{"compound": "amorphous Si3N4 with 4.3 NH2 and 4.3 NH per nm²", "system": "etch step (*N)2(*NH)SiF + H2O(g) → (*N)(*NH)SiF(OH) + *NH (H2O breaking the Si-N back bond (to *N)), at the Si that starts bonded to F at 1.61, N at 1.70, N at 1.78 and N at 1.82 Å, whose 1.82 Å bond breaks, 1.16 nm² cell", "method": "rev-vdW-DF2//r²SCAN+rVV10", "remark": "not checked against measurements; one patch of a glass that a learned potential made; one site of one small amorphous model; the surface is metastable, as it has a lower form", "adsorption energy before reaction (negative if bound) [eV]": -0.72}
{"compound": "hydrogen-terminated Si(001)-2×1 surface, in-plane strain +3.0% (positive = tensile)", "system": "reaction Si2H6(g) + H* → SiH3* + SiH4(g) (exchange with a surface group; the molecule's Si atom gives one of its own H atoms to the leaving group, and takes the surface's) at a surface Si atom, lateral cell area of 2.51 nm²", "method": "ωB97M-V//r²SCAN+rVV10 with a CCSD(T) cluster correction", "remark": "not checked against measurements", "adsorption energy before reaction (negative if bound) [eV]": -0.50, "reaction energy (from the separated reactants to the separated products) [eV]": -0.34, "reaction energy (from the separated reactants to the adsorbed products, before desorption) [eV]": -0.63, "desorption energy of the gaseous product [eV]": 0.29}
{"compound": "bare amorphous HfO2", "system": "etch step Cl2(g) → Cl (on 1 Hf and 1 O) + Cl (on 1 Hf) (Cl2 breaking its Cl-Cl bond), 1.19 nm² cell", "method": "ωB97M-V//r²SCAN+rVV10", "remark": "not checked against measurements; one patch of a glass that a learned potential made", "adsorption energy before reaction (negative if bound) [eV]": -0.62, "reaction energy (from the separated reactants to the product) [eV]": -1.55}
{"compound": "low-cristobalite SiO2(101) with 4.9 single silanol groups per square nanometre", "system": "reaction O-Si(SiCl3)Cl2* + H → O-Si(SiCl3)Cl* + HCl (ligand's removal by a hydrogen atom; following O-H* + Si2Cl6 → O-Si(SiCl3)Cl2* + HCl; the grafted Si is bonded to one O of the surface; SiCl3 = trichlorosilyl), lateral cell area of 1.63 nm²", "method": "ωB97M-V//r²SCAN+rVV10", "remark": "not checked against measurements", "adsorption energy before reaction (negative if bound) [eV]": 0.04, "reaction energy (from the separated reactants to the separated products) [eV]": 0.32, "reaction energy (from the separated reactants to the adsorbed products, before desorption) [eV]": 0.00, "desorption energy of the gaseous product [eV]": 0.32}
{"compound": "Si0.5Ge0.5(100)-(2×1), with one H on each dimer atom", "system": "etch step (*Ge)2(*SiH)GeF + HF(g) → (*Ge)2GeF2 + *SiH2 (HF breaking the Ge-Si dimer bond), 1.22 nm² cell", "method": "rev-vdW-DF2//r²SCAN+rVV10", "remark": "not checked against measurements; one random arrangement of the alloy", "adsorption energy before reaction (negative if bound) [eV]": -0.42, "reaction energy (from the separated reactants to the product) [eV]": -0.69}
{"compound": "pristine AlN(10-10) surface", "system": "reaction HfCl4 → HfCl3* + Cl* (dissociative adsorption), lateral cell area of 0.93 nm²", "method": "RPBE//r²SCAN+rVV10", "remark": "not checked against measurements", "adsorption energy before reaction (negative if bound) [eV]": -3.13}
{"compound": "pristine TiN(100) surface", "system": "etch step *NH + HBr(g) → Br (on 1 Ti) + *NH-H (HBr splitting its H-Br bond; once the site has reacted with 1 HBr), A = 1.16 nm² per surface cell", "method": "r²SCAN+rVV10", "remark": "not checked against measurements", "adsorption energy before reaction (negative if bound) [eV]": -0.74, "reaction energy (from the separated reactants to the product) [eV]": -0.67}
{"compound": "hydroxylated α-Al2O3 substrate, (0001) face, bridging OH site density 15.3 nm⁻²", "system": "reaction O-Hf(NEtMe)3* + H2O → O-Hf(NEtMe)2(OH)* + HNEtMe (co-reactant's ligand exchange; following O-H* + Hf(NEtMe)4 → O-Hf(NEtMe)3* + HNEtMe; the grafted Hf is bonded to one O and two OH of the surface), lateral cell area of 1.37 nm²", "method": "rev-vdW-DF2//r²SCAN+rVV10", "remark": "not checked against measurements", "adsorption energy before reaction (negative if bound) [eV]": -0.63, "reaction energy (from the separated reactants to the separated products) [eV]": -0.72, "reaction energy (from the separated reactants to the separated products, at the best site found) [eV]": -0.80, "reaction energy (from the separated reactants to the adsorbed products, before desorption) [eV]": -1.19, "desorption energy of the gaseous product [eV]": 0.47}
{"compound": "Ge(001)-(2×1):H surface, apart from the reacting sites", "system": "reaction SiH2Cl2(g) → SiH2Cl* + Cl* (dissociative adsorption) at the two atoms of one dimer (bare Ge and bare Ge), lateral cell area of 2.56 nm²", "method": "HSE06-D3(BJ)//r²SCAN+rVV10", "remark": "not checked against measurements", "adsorption energy before reaction (negative if bound) [eV]": -0.58, "reaction energy (from the separated reactants to the product) [eV]": -1.78}
{"compound": "4H-SiC(0001) with bilayer-height steps and H termination away from the reaction site", "system": "reaction SiCl2(g) → SiCl2* (addition to dangling bonds; one Si atom bonds to the bare site) at a bare C atom at a step's edge, H bonded to a neighbouring C, A = 2.62 nm² per cell", "method": "HSE06-D3(BJ)//r²SCAN+rVV10", "remark": "not checked against measurements", "adsorption energy before reaction (negative if bound) [eV]": -0.57, "reaction energy (from the separated reactants to the product) [eV]": -2.00}